DFT results

NiMoF$_{6}$ (#148) | MACE-MPA-0 (machine-learned potential) | compression modulus 25 GPa